First-principles data

- V_N at a (21-30) 180° domain wall in wurtzite GaN, IDB*-type boundary kinked every 2½ cells, advancing by displacement of its kinks, defect in the +3 charge state, 87 Å² of wall per defect: HSE06 on r2SCAN+rVV10 geometries (remark: not checked against measurements) activation energy for motion of an equal area of pristine domain wall 1.137 eV
- La_Hf–V_O pair at the 180° domain wall lying in the (100) plane of the polar o-phase (Pca2₁) of Hf0.5Zr0.5O2, with the tetragonal pattern reversed and the polar layers in register, cations ordered in planes that alternate along c, charge +1, defect at (0, 0, 0) and (0.25, -0.25, -0.25) of the non-polar parent's cell, 3-fold O site, one defect per 51 Å² of wall, wall moving with oxygen crossing the cation plane: LDA on r2SCAN+rVV10 geometries (remark: not checked against measurements) activation energy for motion of an equal area of pristine domain wall 0.138 eV
- Gd_Hf–V_O pair at the 180° domain wall lying in the (010) plane of the polar o-phase (Pca2₁) of Hf0.5Zr0.5O2, unchanged tetragonal pattern, no offset of the polar layers, alternating (001) cation layers, defect complex of charge +1 at (0, 0, 0) and (0.25, -0.25, 0.25) in the nonpolar parent's unit cell, 3-coordinated O site, one complex per 53 Å² of domain wall, wall propagating by O shifts within the same cation tetrahedron: r2SCAN+rVV10 (remark: not checked against measurements) activation energy for motion of an equal area of pristine domain wall 0.141 eV
- Y_Hf–V_O pair at the 180° domain wall lying in the (100) plane of the polar o-phase (Pca2₁) of HfO2, tetragonal order retained and polar layers in registry across the DW, defect charge +1, sites (0, 0, 0) and (0.25, -0.25, -0.25) of the nonpolar reference cell, O site coordination 3, 1 pair/51 Å² of DW, DW propagation by intra-tetrahedral O displacement: PBEsol on r2SCAN+rVV10 geometries (remark: not checked against measurements; depends on the cell's width) activation energy for motion of an equal area of pristine domain wall 0.321 eV
- Y_Hf–V_O pair at the 180° domain wall lying in the (010) plane of the polar o-phase (Pca2₁) of Hf0.5Zr0.5O2, unchanged tetragonal pattern, no offset of the polar layers, alternating (001) cation layers, defect complex of charge +1 at (0, 0, 0) and (0.25, -0.25, -0.25) in the nonpolar parent's unit cell, 3-coordinated O site, one complex per 53 Å² of domain wall, wall propagating by O shifts within the same cation tetrahedron: PBEsol on r2SCAN+rVV10 geometries (remark: not checked against measurements) activation energy for motion of an equal area of pristine domain wall 0.127 eV
- Al_Hf–V_O pair at the 180° domain wall lying in the (100) plane of the polar o-phase (Pca2₁) of HfO2, with the tetragonal pattern reversed and the polar layers in register, charge +1, defect at (0, 0, 0) and (0.25, -0.25, 0.25) of the non-polar parent's cell, 3-fold O site, one defect per 51 Å² of wall, wall moving with oxygen crossing the cation plane: r2SCAN on r2SCAN+rVV10 geometries (remark: not checked against measurements) activation energy for motion of an equal area of pristine domain wall 0.090 eV
- a vacancy of O at the 180° domain wall on (100) in polar orthorhombic (Pca21) Hf0.5Zr0.5O2, with the tetragonal pattern reversed and the polar layers in register, cations ordered in planes that alternate along c, charge +2, defect at (0.25, 0.75, 0.25) of the non-polar parent's cell, 3-fold O site, one defect per 51 Å² of wall, wall moving with oxygen crossing the cation plane: LDA on r2SCAN+rVV10 geometries (remark: not checked against measurements) activation energy for motion of an equal area of pristine domain wall 0.138 eV
- V_N at a (11-20) 180° domain wall in wurtzite AlN, armchair IDB with a defect of charge +1 per 107 Å² of wall, coherent flat-wall migration: LDA on r2SCAN+rVV10 geometries (remark: not checked against measurements) activation energy for motion of an equal area of pristine domain wall 1.946 eV
- wurtzite AlN with Mg replacing Al at the 180° domain wall on (10-10), IDB*-type zigzag wall, +2% biaxial c-plane strain, defect charge -1, wall area per defect 93 Å², migration under a flat-wall constraint: LDA on r2SCAN+rVV10 geometries (remark: not checked against measurements) activation energy for motion of an equal area of pristine domain wall 2.367 eV
- Al_Hf–V_O pair at the 180° domain wall lying in the (010) plane of the polar o-phase (Pca2₁) of Hf0.5Zr0.5O2, sign change of the tetragonal order parameter at a locally Pbca wall, polar sheets in register, layer-by-layer cation order along c, charge +1 defect at (x, y, z) = (0, 0, 0) and (0.25, -0.25, 0.25) of the nonpolar parent cell, 3-fold O site, one such defect every 53 Å² of wall, O crosses the metal plane during wall migration: PBEsol on r2SCAN+rVV10 geometries (remark: not checked against measurements) activation energy for motion of an equal area of pristine domain wall 0.729 eV
- La_Zr–V_O pair at the 180° domain wall lying in the (100) plane of the polar o-phase (Pca2₁) of ZrO2, with the tetragonal pattern reversed and the polar layers in register, charge +1, defect at (0, 0, 0) and (0.25, -0.25, 0.25) of the non-polar parent's cell, 3-fold O site, one defect per 51 Å² of wall, wall moving with oxygen crossing the cation plane: HSE06 on r2SCAN+rVV10 geometries (remark: not checked against measurements) activation energy for motion of an equal area of pristine domain wall 0.079 eV
- La_Hf–V_O pair at the 180° domain wall lying in the (100) plane of the polar o-phase (Pca2₁) of HfO2, with the tetragonal pattern reversed and the polar layers in register, charge +1, defect at (0, 0, 0) and (0.25, -0.25, 0.25) of the non-polar parent's cell, 3-fold O site, one defect per 51 Å² of wall, wall moving with oxygen crossing the cation plane: HSE06 on r2SCAN+rVV10 geometries (remark: not checked against measurements) activation energy for motion of an equal area of pristine domain wall 0.097 eV
- substitutional N_O defect at the (100) 180° domain wall of Pca2_1 HfO2, with the tetragonal pattern reversed and the polar layers in register, charge -1, defect at (0.25, 0.25, 0.25) of the non-polar parent's cell, 4-fold O site, one defect per 51 Å² of wall, wall moving with oxygen crossing the cation plane: r2SCAN on r2SCAN+rVV10 geometries (remark: not checked against measurements) activation energy for motion of an equal area of pristine domain wall 0.090 eV
- wurtzite AlN with C replacing N at the 180° domain wall on (10-10), IDB* boundary (zigzag), defect carrying charge -1, sheet density of one defect per 185 Å², wall translated with a flat profile: PBEsol on r2SCAN+rVV10 geometries (remark: not checked against measurements) activation energy for motion of an equal area of pristine domain wall 5.594 eV
- B in place of Al paired with O in place of N at the 180° domain wall on (11-20) in wurtzite AlN, the armchair inversion boundary, charge +1, defect at (0.333, 0.667, 0) and (-0.333, 0.333, 0) of the non-polar parent's cell, one defect per 107 Å² of wall, wall moving held flat: HSE06 on r2SCAN+rVV10 geometries (remark: not checked against measurements) activation energy for motion of an equal area of pristine domain wall 2.017 eV
- vacancy of O at the head-to-tail 90° domain wall on (101) in tetragonal PbTiO3, charge: +2, defect position (nonpolar parent cell): (0, 0.5, 0.5), domain-wall area per defect: 89 Å²: PBEsol on r2SCAN+rVV10 geometries (remark: not checked against measurements; a lower bound) activation energy for motion of an equal area of pristine domain wall 0.047 eV